Calculated properties

H-passivated Si(111), reaction Ge2H6(g) + H* → GeH3* + GeH4(g) (exchange with a surface group; the molecule's Ge atom gives one of its own H atoms to the leaving group, and takes the surface's) at a surface Si atom, slab model with a 1.15 nm² lateral cell; RPBE//r2SCAN+rVV10 (remark: not checked against measurements); adsorption energy before reaction (negative if bound): 0.14 eV; energy of the separated products relative to the separated reactants: 0.07 eV; product-complex energy relative to the separated reactants (products adsorbed, not yet desorbed): 0.19 eV; desorption energy of the gaseous product: -0.12 eV
α-cristobalite SiO2(101) with 4.9 single silanols per nm², reaction O-H* + SiMe3(OEt) → O-SiMe3* + EtOH (first ligand exchange), 1.63 nm² cell; ωB97M-V//r2SCAN+rVV10 with a CCSD(T) cluster correction (remark: not checked against measurements); adsorption energy before reaction (negative if bound): -0.88 eV; energy of the separated products relative to the separated reactants: -0.47 eV; product-complex energy relative to the separated reactants (products adsorbed, not yet desorbed): -1.33 eV; desorption energy of the gaseous product: 0.86 eV